First-principles data

NbS2H (R3m, no. 160)
functional: rVV10
V/N: 15.5 Å^3/atom

Pb3Zn4Se7 (Cm)
functional: PBE0
V/N: 28.9 Å^3/atom